DFT results

* Br2ClCsSn (Pnma, #62), gap: HSE06: the Bethe-Salpeter equation (on r²SCAN's bands, from HSE06's gap) energy of the lowest optically active exciton (with Eg from HSE06) 3.16 eV
* B4CO4 (I-4, #82), gap: HSE06: the Bethe-Salpeter equation (on r²SCAN's bands, from HSE06's gap) energy of the lowest optically active exciton (with Eg from HSE06) 6.85 eV